| crystal | symmetry | case | theory | remark | result |
|---|---|---|---|---|---|
| cubic Pt | No. 225 | Au solute substituting for Pt at the edge dislocation with Burgers vector 1/2⟨110⟩, b = 1/2⟨110⟩, line direction ⟨112⟩, slip plane (111), defect spacing of 9.6 Å along the line | PBEsol | - | shortest interatomic distance to Au at the core 2.69 Å; Löwdin Q(Au), core site 0.39 e; core-centre distance of the minimum-energy site 1.4 Å; ΔV/V (Voronoi) of its most favorable site in the clean core 8.3 % |
| hexagonal Zr | No. 194 | Au substituting for Zr at an ⟨a⟩-type edge dislocation on the prismatic plane, dislocation with 1/3⟨11-20⟩ Burgers vector on the (1-100) slip plane, line sense along [0001], supercell length 10.2 Å per defect along the line | PBEsol | - | nearest-neighbor distance of Au in the bulk 3.10 Å; Löwdin atomic charge on Au (bulk) 0.52 e |
| cubic AsGa | No. 216 | Ga-site Au impurity at the Lomer edge dislocation with As core, Burgers vector 1/2⟨110⟩, line along ⟨110⟩, glide plane (001), core structure: 5/7 ring, one defect per 16.0 Å of line | r2SCAN | the crystal between the cell's cores is strongly sheared | nearest-neighbor distance of Au at the dislocation core, charge state -2 2.56 Å; net atomic charge of Au at the dislocation core from Löwdin population analysis, charge state -2 0.58 e; distance from the dislocation core center to the most stable site, q = -2 3.1 Å; excess Voronoi volume of its most stable site in the clean dislocation core, for charge state -2 18.9 % |